hydroxylated α-cristobalite SiO2(101) (single silanols, 4.9 OH/nm²), reaction O-H* + NbCl5 → O-NbCl4* + HCl (first ligand exchange), computational cell spanning 1.63 nm^2; HSE06-D3(BJ)//r2SCAN+rVV10 with a CCSD(T) cluster correction (remark: not checked against measurements); reactant Ead (negative for exothermic adsorption): -1.16 eV; ΔE from infinitely separated reactants to infinitely separated products: -0.78 eV; ΔE (separated reactants → adsorbed products, before desorption): -1.09 eV; ΔE_des (gaseous product): 0.31 eV
a-GaZnO (Ga:Zn = 2:1), Zn atom (bonded to 4 O; 2.79 Å from the defect) at interstitial H (charge -1; as a hydroxyl; nearest metals Zn at 2.4 Å, Zn at 2.5 Å, Zn at 2.6 Å, Zn at 2.8 Å and Ga at 2.8 Å); LAK on r2SCAN geometries (remark: such values missed their lab check; a learned potential made the glass; metals trap two of the electrons, and in HSE06 such forms are almost never as stable as charge +1; includes a lasting rearrangement of the glass); zinc-67 quadrupolar coupling C_Q: 11.9 MHz
m-hafnium(IV) oxide, H interstitial paired with a F dopant on an O site, 3-coordinate O site, mean O–Hf bond length 2.08 Å, spin-only moments 0 μB (charge 0) and 1 μB (charge -1); HSE06 (remark: one charge is never the lowest (negative U); from an extrapolated curve; such barriers missed their lab check, and real ones can be far lower); classical thermal barrier for electron capture from the 1D configuration-coordinate model, starting charge state 0: 0.18 eV; electron capture barrier from Marcus theory (initial charge state 0): 0.19 eV
orthorhombic Si2N2O (disilicon dinitride oxide) (Cmc21), H interstitial paired with a B dopant on a Si site, charge +1, spin 1/2, about C1 symmetry, nucleus: N with 1 B at 1.52 Å and 2 Si at 1.73 to 1.74 Å, 2.57 Å from the atom with the most spin; HSE06; local p-channel spin population (PAW-sphere projection): 0.055 electrons
cubic GaP (gallium monophosphide) (F-43m), Ga-site Sc at the (111) ISF, q = 0, with respect to the same defect in the bulk; PBEsol on rescaled r2SCAN geometries (VASP) (remark: not checked against measurements); site energy at 0.4 Å from the fault center toward the cation face (hexagonal stacking): -0.106 eV; relative energy of the site in a hexagonally stacked layer 2.8 Å from the fault centre towards the anion-terminated face: -0.054 eV
monoclinic ZrO2 (P21/c), Si on Zr's site, charge +1, spin 1/2, about C1 symmetry, nucleus: Zr with 7 O at 2.03 to 2.29 Å, 2.12 Å from the atom with the most spin; PBEsol on HSE06 geometries (remark: the isotropic part is numerically unsure by about 3 MHz; the isotropic part lacks core polarization); ⁹¹Zr Fermi contact term A_iso: 8.64 MHz
ilmenite silver bismuthate, structure optimized with r2SCAN; PBEsol + Boltzmann transport with a constant mean free path (remark: not checked against measurements); transverse orbital magnetoresistance Δρ/ρ at Bλ = 100 T nm (averaged over three axes): 1.0 %; transverse orbital magnetoresistance Δρ/ρ at Bλ = 1000 T nm (averaged over three axes): 44 %; orbital LMR at B × MFP = 100 T nm (mean of three axes): 0.44 %; orbital LMR at B × MFP = 1000 T nm (mean of three axes): 12 %
gas-phase dissociative ionization e⁻ + HNEt2 → CH3CH2NHCH2 + CH3⁺ + 2 e⁻, parent molecule: diethylamine; B2GP-PLYP-D3(BJ)//ωB97X-D3(BJ) (remark: this method's mean absolute error is over its lab check's limit); thermodynamic threshold energy at 0 K: 13.13 eV
a-Si3N4 slab terminated by NH2 (4.3 nm⁻²) and NH (4.3 nm⁻²), reaction [C2H3O2]* + Mo(NMe2)4 → NMe2* + [C2H3O2]Mo(NMe2)3 (Mo(NMe2)4 = tetrakis(dimethylamido)molybdenum) at a full inhibitor layer of acetic acid (bound by AcOH + NH2* → C2H3O2* + NH3; 4.3 per nm²), less one molecule per cell,, 1.16 nm² supercell, gas pressure 10 Pa; transition-state theory on rev-vdW-DF2//r2SCAN+rVV10 (remark: not checked against measurements; an unconfirmed saddle; its edge-sharing tetrahedra may be unusually reactive; one patch of a glass that a learned potential made; the slab has a lower form; with estimated vibrations); log10[k(250 °C)/s⁻¹] for the adsorbed precursor state reacting: -12.8
SiI adsorbed on Si-terminated ZrSi2(021) (axes c < a < b); rev-vdW-DF2 (remark: some starts fell apart, so it may be short-lived); net atoms-in-molecules (AIM) charge of the adsorbate: -0.30 e; adsorption-induced work function change at a coverage of one adsorbate per 0.92 nm²: 0.09 eV; ω_max of the adsorbate (harmonic): 370 cm-1
methylated silica glass (SiCOH) with three Si atoms per methyl group (simulation cell Si30C10O55H30), one H2O molecule, at the saddle point of the hop through one cell's limiting aperture, a ring window of 13 Si and 13 O atoms, centered 1.35 Å from the closest atom of the undeformed glass, nearest contact H–O 1.80 Å; r2SCAN+rVV10 (remark: the glass is a bond-switching model; one of the path's saddles is unconfirmed, so the barrier may be too low; a lower path may be missing); ω_harm of the guest (highest mode, fixed host): 3800 cm-1; 2nd highest harmonic frequency of the guest (host atoms fixed): 3690 cm-1; guest harm. vib. freq. (3rd highest, glass fixed): 1640 cm-1; 4th highest harmonic eigenfrequency of the guest with the glass immobilised: 580 cm-1; 5th highest harmonic eigenfrequency of the guest with the glass immobilised: 380 cm-1; 6th highest harmonic eigenfrequency of the guest with the glass immobilised: 240 cm-1
c-elemental silicon, substitutional N paired with substitutional Al, charge -1, spin 1/2, about Cs symmetry, nucleus: Si with 4 Si at 2.35 to 2.36 Å, 3.75 Å from the atom with the most spin, mean of 2 alike; HSE06 (remark: the isotropic part lacks core polarization); isotropic ²⁹Si hyperfine parameter A_iso: -36.1 MHz; axial spin-dipolar term b of the ²⁹Si A-tensor (A∥ = a_iso + 2b): -3.91 MHz
sulfur at the (11-21)[1-100] symmetric tilt grain boundary in hcp ruthenium, solute on the Ru site 0.7 Å away from the interface plane, boundary area of 0.84 nm² per solute atom; r²SCAN (remark: this method missed its lab check); dopant or impurity segregation energy, bulk Ru substitutional site as zero (negative if trapped): -1.40 eV
cubic Al (aluminium) (Fm-3m), cleavage fracture on a (111) plane decorated with Mn_Al substitutional defects, 3.63 Mn atoms/nm² (1 per 4 primitive in-plane cells), charge-neutral supercell, cleavage plane between atomic layers 2.30 Å apart, Mn in the crystal prior to cleavage; r²SCAN; partial charge on manganese from Bader analysis: -0.24 e; nearest Mn–Al separation: 2.778 Å; Mn site moment, m(Mn): 3.34 Bohr magnetons; sheet-normal dilatation: -0.06 Å
tetragonal H4HfV2 (I41/a), structure optimized with r2SCAN; PBEsol; specific Sharvin conductance, (001) plane: 0.428 ×10¹⁵ S/m²; specific Sharvin conductance, (100) plane: 0.569 ×10¹⁵ S/m²; specific Sharvin conductance, (110) plane: 0.562 ×10¹⁵ S/m²; specific Sharvin conductance, (101) plane: 0.560 ×10¹⁵ S/m²; specific Sharvin conductance, (111) plane: 0.560 ×10¹⁵ S/m²
hafnon (hafnium(IV) silicate), Si-on-Hf antisite, charge +2, spin 1, about C1 symmetry, nucleus: O with 1 Si at 1.72 Å and 1 Hf at 2.38 Å, with the most spin; r2SCAN on HSE06 geometries (remark: a lower, rearranged state exists); CQ(¹⁷O): -12.0 MHz; net spin within the atom's Voronoi cell: 0.765 electrons
amorphous InGaZnO4 (cooled at 3 K/ps), O atom (bonded to 1 In and 2 Ga; 3.58 Å from the defect) at an O vacancy (charge +2; the missing O was bonded to 2 Ga and 2 Zn; nearest metals Ga at 2.1 Å, Zn at 2.2 Å, Zn at 2.3 Å, Ga at 2.3 Å and In at 3.4 Å); r²SCAN (remark: not checked against measurements; a learned potential made the glass; without the cell's charged background, about 0.2 eV higher per unit of positive charge; with the core hole its sign may differ); O 1s BE shift (initial state only) vs. mean O BE of the defect-free film: 0.08 eV; defect-induced initial-state shift in the O 1s binding energy of the same atom: 0.41 eV
reaction Si(CH3)3(N(C(CH3)(NCH3))(CH3))* → Me-amd* + Si(CH3)3* on Ir(111), Me-amd: N,N'-dimethylacetamidinate; r2SCAN+rVV10//rev-vdW-DF2 (remark: not checked against measurements); ΔrE for separately adsorbed species: -1.08 eV
free-standing rs-GaN(100) (bulk space group Fm-3m, thickness of 4 cation layers), adsorbate-free; one-shot HSE06 on r2SCAN+rVV10 orbitals and geometries (remark: not checked against measurements; the k-mesh can miss a band edge); ionization energy averaged over both surfaces: 5.28 eV; EA (average of both surfaces): 3.84 eV; calculated band gap (counting any surface states): 1.4 eV
Sc-doped m-Hf0.5Zr0.5O2 (P21/c), 12.5 cat% Sc, with 3.12% compensating O vacancies, no applied stress, one SQS realization with cell contents Hf14Zr14Sc4O62; r²SCAN (remark: not checked against measurements); one third of the trace of the optical dielectric tensor: 4.60
3C-carborundum, Bi dopant on a Si site, q = +1, defect density 1×10²⁰ cm⁻³, without phonon-carrier scattering; r2SCAN + T-matrix and Boltzmann transport (remark: this method missed its lab check on dopants that give free carriers; the defect's scattering is probably a little low); suppression of the phonon thermal conductivity at room temperature: 66 %; extra thermal resistivity at room temperature: 3.9 m K/kW
bare W(110), reaction APTES → Si(OEt)2(C3H8N)* + OEt* (APTES = (3-aminopropyl)triethoxysilane), 1.13 nm² cell, gas at 10 Pa; transition-state theory on rev-vdW-DF2//r2SCAN+rVV10 (remark: this method missed its lab check on sticking probabilities); log10 of the site-normalised net rate (s⁻¹) at 150 °C, parallel reactions not considered: 4.2; log10 of the site-normalised net rate (s⁻¹) at 250 °C, parallel reactions not considered: 4.2; log10 of the site-normalised net rate (s⁻¹) at 350 °C, parallel reactions not considered: 4.2; log10 of the site-normalised net rate (s⁻¹) at 450 °C, parallel reactions not considered: 4.1
tetragonal (P42/nmc) ZrO2 with Nd on 6.25% of the cation sites and compensating vacancies on 1.56% of the O sites, stress-free, one quasi-random Zr30Nd2O63 cell; r2SCAN+rVV10 (remark: not checked against measurements; the cell is held, and may deform if free); one third of the trace of the optical dielectric tensor: 5.05
(0001)-oriented LaF3 surface, reaction La* + 3 F* + 3 HBr(g) → La vacancy + LaBr3(g) + 3 HF(g) at a top La atom (originally bonded to 9 F), in-plane supercell area: 1.33 nm2; RPBE//r2SCAN+rVV10 (remark: r2SCAN+rVV10 missed its lab check on which materials etch); overall reaction energy per removed atom: 3.24 eV